Calculated properties

compound & space group & method & atomic volume [Å³ per atom] \\
\hline
PdN2O6 & P21/c & rVV10 & 12 \\
La₂RhAl₄Ge₂ & I4/mmm & r2SCAN & 21 \\